First-principles data

Task: estimate the DFT-PBEsol result for a perfect crystal of bcc Mo (pulled normal to (321) at 0 K with the lateral lattice held and no shear, in its smallest cell, which allows no slip, tension positive).
Answer: normal stress σ$_{n}$ (ε = 33.75%) 45.5 GPa, normal stress σ$_{n}$ (ε = 34.5%) 45.5 GPa, normal stress σ$_{n}$ (ε = 36%) 45.4 GPa, normal stress σ$_{n}$ (ε = 39%) 44.9 GPa and normal stress σ$_{n}$ (ε = 42%) 44.1 GPa

Q: What does DFT-r2SCAN give for the Σ5 (310)[001] symmetric tilt grain boundary in fcc Cu (pulled along its normal at 0 K with the lateral lattice held, 40-site bicrystal 3.6 Å across at its narrowest with boundaries 12 Å apart, 450 eV cutoff, strain counted from the clean bicrystal's length, tension positive)?
A: The normal stress σ$_{n}$ (ε = 15.75%) is 17.5 GPa.